Computed values

compound, space group, case, method, result
trigonal Ge7As, No. 164, -, HSE06 with spin-orbit coupling, calculated band gap 0.1 eV
tetragonal YNi4As2(210) surface, No. 136, non-spin-polarized, r²SCAN, surface energy 1.5 J/m2
orthorhombic manganese difluoride (MnF2), No. 61, "ion: F, by: vacancy, directions: 1", "r2SCAN+U (on a learned potential's structures, which DFT didn't relax again where its forces were small, with any size correction from that potential's own relaxations)", migration barrier for F by vacancies along the easiest path 0.14 eV
tetragonal AcCuSb2(114) surface, No. 139, -, r2SCAN+rVV10, surface energy 0.9 J/m2